Calculated properties

Compound & System & Method & Remark & Result \\
\hline
dissociation of adsorbed CH$_3$C(CH$_2$)CH$_3$ into adsorbed CH$_3$C(CH$_2$)CH$_2$ and H on the N/Ti-terminated TiN(100) surface & - & RPBE//rev-vdW-DF2 & the reactant is unbound in this method, so this means little & forward barrier E$_a$,fwd, referenced to the adsorbed reactant 1.35 eV \\
the reaction SiBr4* → SiBr3* + Br* on Si-terminated C49-TiSi2(021) (axes a < c < b) & - & r²SCAN+rVV10//rev-vdW-DF2 & the same calculation in rev-vdW-DF2 missed its lab check & forward barrier E$_a$,fwd, referenced to the adsorbed reactant 0.45 eV; energy of the activated complex relative to the reactant in the gas phase 0.00 eV \\
breakup of surface-bound Ti(CH$_3$C(CH$_2$)CH$_3$)Cl$_3$ into TiCl$_3$ and CH$_3$C(CH$_2$)CH$_3$ adsorbates on aluminum-terminated gamma-TiAl(110) & - & rev-vdW-DF2 & this method missed its lab check & forward barrier E$_a$,fwd, referenced to the adsorbed reactant 0.39 eV \\
surface reaction Al(CH$_3$)F_ads → AlF_ads + CH$_3$_ads at the Al/Ni-terminated (110) surface of NiAl & - & r²SCAN+rVV10//rev-vdW-DF2 & the same calculation in rev-vdW-DF2 missed its lab check & forward barrier E$_a$,fwd, referenced to the adsorbed reactant 0.92 eV \\
the reaction BO* → B* + O* on Rh(211) & - & RPBE//rev-vdW-DF2 & - & forward barrier E$_a$,fwd, referenced to the adsorbed reactant 1.71 eV \\
the reaction Si2H6* → 2 SiH3* on Ru(0001) precovered with 11.8 Si per nm² & 1.02 nm² cell & rev-vdW-DF2 & this method missed its lab check on clean surfaces' barriers; the layer has a lower arrangement that the search missed; a lower path, on which other bonds change too, may exist & forward barrier E$_a$,fwd, referenced to the adsorbed reactant 0.68 eV; energy of the activated complex relative to the reactant in the gas phase 0.30 eV \\
CHNH$_2$* → NH$_2$* + CH* on Si-terminated TaSi$_2$(10$\bar{1}$2) & - & RPBE//rev-vdW-DF2 & the surface itself rearranges & forward barrier E$_a$,fwd, referenced to the adsorbed reactant 0.87 eV \\
SiH(CH$_3$)$_3$* dissociation to Si(CH$_3$)$_3$* + H* at the (111) surface of iridium & - & r²SCAN+rVV10//rev-vdW-DF2 & the same calculation in rev-vdW-DF2 missed its lab check; the path may rise further; it probably has a faster way to split; only an estimate, as no saddle converged & forward barrier E$_a$,fwd, referenced to the adsorbed reactant 0.15 eV; energy of the activated complex relative to the reactant in the gas phase -0.41 eV \\
surface decomposition of CH$_3$C(O)CC(CH$_3$)O* to CH$_3$CCC(CH$_3$)O* + O* on the Al termination of RuAl(100) & - & r²SCAN+rVV10//rev-vdW-DF2 & the same calculation in rev-vdW-DF2 missed its lab check & forward barrier E$_a$,fwd, referenced to the adsorbed reactant 1.21 eV \\
cleavage of hydrogen from surface-bound CH$_2$NH, with CHNH and H both staying adsorbed, on tetragonal WSi$_2$(112) terminated by silicon & - & optB88-vdW//rev-vdW-DF2 & the same calculation in rev-vdW-DF2 missed its lab check & forward barrier E$_a$,fwd, referenced to the adsorbed reactant 1.17 eV; energy of the activated complex relative to the reactant in the gas phase -0.67 eV \\
reaction acac* → CH3C(O)CHC(CH2)O* + H* on Si-terminated CoSi2(111) & acac: acetylacetonate & rev-vdW-DF2 & this method missed its lab check & forward barrier E$_a$,fwd, referenced to the adsorbed reactant 0.60 eV \\
reaction Mo(CH3NCH2)(N(CH3)2)* → Mo(N(CH3)2)* + CH3NCH2* on Mo(111) & - & optB88-vdW//rev-vdW-DF2 & the same calculation in rev-vdW-DF2 missed its lab check & forward barrier E$_a$,fwd, referenced to the adsorbed reactant 0.55 eV \\